Computed values

orthorhombic zirconium tin selenide (ZrSnSe4) [#36], substitutional bromine on the selenium site (site 4 of 4), 1/24 substitution; HSE06+D3(BJ); calculated largest energy gap near the Fermi level 0.859 eV; calculated HOMO-LUMO energy gap ΔEHL 0.000 eV
tetragonal rubidium potassium calcium hydride (RbKCaH4) [#107], neutral calcium-site vacancy, cell size N_atoms = 35; SCAN; calculated largest energy gap near the Fermi level 1.566 eV; calculated HOMO-LUMO energy gap ΔEHL 0.068 eV
tetragonal CuIn5S4Se4 [#111], substitutional antimony on the selenium site, 1/8 substitution; PBEsol; calculated largest energy gap near the Fermi level 0.202 eV; calculated HOMO-LUMO energy gap ΔEHL 0.000 eV; vs experimental value: CuIn5S4Se4 (phase not stated): band gap 1.3 eV (film, spray pyrolysis)
tetragonal barium copper oxide (BaCu2O2) [#141]; r²SCAN0; calculated largest energy gap near the Fermi level 3.601 eV; calculated HOMO-LUMO energy gap ΔEHL 3.601 eV
MgZn3S2Te2 [Pm], P substituting for S (next to 1 Mg and 3 Zn), 1 in 8; PBEsol; calculated largest energy gap near the Fermi level 0.673 eV; calculated HOMO-LUMO energy gap ΔEHL 0.000 eV
Ag4CdGe2S7 [Cc], Ca substituting for Ag (site 4 of 4), 1 in 8; r²SCAN+rVV10; calculated largest energy gap near the Fermi level 0.950 eV
tetragonal ordered Ag2S0.5Se0.5 [#99], substitutional copper on the silver site, 1/16 substitution; OFR2; calculated largest energy gap near the Fermi level 0.612 eV; calculated HOMO-LUMO energy gap ΔEHL 0.612 eV
anatase titania, substitutional lutetium on the titanium site, 1/10 substitution; HSE06; calculated largest energy gap near the Fermi level 3.052 eV; calculated HOMO-LUMO energy gap ΔEHL 0.000 eV; net spin magnetisation per cell 0.988 μB; largest single-site spin moment (m_max) 0.162 μB; vs experimental value: undoped TiO2 (anatase, I41/amd): band gap 3.2 eV (bulk value)
trigonal HfS6Se4Sn4 [#156], neutral sulfur-site vacancy (site 4 of 6), cell size N_atoms = 45; HISS+SOC; calculated largest energy gap near the Fermi level 1.117 eV; calculated HOMO-LUMO energy gap ΔEHL 1.117 eV
hexagonal francium zinc arsenide (FrZnAs) [#187], substitutional indium on the zinc site, 1/12 substitution; r²SCAN+rVV10; calculated largest energy gap near the Fermi level 0.443 eV; calculated HOMO-LUMO energy gap ΔEHL 0.000 eV
monoclinic calcium gallium oxide (CaGa4O7) [#15], substitutional ruthenium on the gallium site (site 2 of 2), 1/16 substitution; r2SCAN (remark: doubtful); calculated largest energy gap near the Fermi level 1.764 eV
β-KP2SbSe6 [#4], neutral selenium-site vacancy (site 3 of 6), cell size N_atoms = 40; PBEsol; calculated largest energy gap near the Fermi level 1.470 eV; calculated HOMO-LUMO energy gap ΔEHL 1.470 eV